With PBE+D3(BJ), we obtain for GaAlO3 (R3m) a lattice constant a of 3.019 Å, a unit cell dimension c of 19.75 Å, a ρ<sub>calc</sub> of 4.623 g/cm^3, an average nearest-neighbour interatomic distance of 1.859 Å, a shortest bond length from Ga to its first coordination sphere of 1.840 Å and a largest Ga–ligand distance in the first coordination shell of 1.840 Å.
With GGA-PBEsol, we obtain for wurtzite InN (P63mc) (+4.5% biaxial strain in the (0001) plane) a lattice constant a of 3.690 Å, a unit cell dimension c of 5.483 Å, a ρ<sub>calc</sub> of 6.617 g/cm^3, an average nearest-neighbour interatomic distance of 2.179 Å, a shortest bond length from In to its first coordination sphere of 2.179 Å and a largest In–ligand distance in the first coordination shell of 2.203 Å. Experimentally, unstrained InN (hexagonal, P63mc) has a = 3.533, c = 5.693 Å. Experimentally, unstrained InN (wurtzite, P63mc) has a density of 6.88 g/cm³ (300 K).